With DFT-PBE, we obtain for Li2NiW2O8 (space group P-1) (+1% biaxial strain in the (010) plane) a longest distance from W to its first shell of neighbours of 2.293 Å and a strain normal to the (010) plane of -0.672 %.

With DFT-PBE, we obtain for MoW2C2Si (space group #38) a longest distance from W to its first shell of neighbours of 2.216 Å.

Calculations on MoW2Si6 (space group #21) (+2% biaxial strain in the (001) plane) with DFT-PBE yield a longest distance from W to its first shell of neighbours of 2.740 Å and a strain normal to the (001) plane of -1.248 %.

Calculations on WNbO4 (space group #65) (+2.25% uniaxial strain along [001]) with DFT-PBE yield a longest distance from W to its first shell of neighbours of 2.060 Å and a mean transverse strain of -0.592 %.

With DFT-PBE, we obtain for MoWTa (space group #42) (-1.5% biaxial strain in the (001) plane) a longest distance from W to its first shell of neighbours of 2.818 Å and a strain normal to the (001) plane of 1.430 %.

With rev-vdW-DF2, we obtain for WO2F2 (space group #26) (+2% biaxial strain in the (100) plane, other dimensions held) (remark: doubtful) a longest distance from W to its first shell of neighbours of 2.200 Å.

Calculations on WMo2ReS8 (space group Pmm2) with rev-vdW-DF2 yield a longest distance from W to its first shell of neighbours of 2.413 Å.

With PBE+D3(BJ), we obtain for MoW3S8 (space group #25) (-1.5% biaxial strain in the (010) plane) a longest distance from W to its first shell of neighbours of 2.398 Å and a strain normal to the (010) plane of 0.508 %.

Calculations on WMo6C7 (space group Cm) (+1% biaxial strain in the (100) plane) with DFT-PBE yield a longest distance from W to its first shell of neighbours of 2.221 Å and a strain normal to the (100) plane of -0.511 %.

With rVV10, we obtain for MoWS6 (space group #38) (+1.5% biaxial strain in the (001) plane) a longest distance from W to its first shell of neighbours of 2.398 Å and a strain normal to the (001) plane of -3.527 %.

Calculations on Mo2W (space group #69) with DFT-PBEsol yield a longest distance from W to its first shell of neighbours of 2.724 Å.

Calculations on AlW2N3 (space group #71) (at 12 GPa) with DFT-PBEsol yield a longest distance from W to its first shell of neighbours of 2.236 Å and a change in volume of -3.166 %.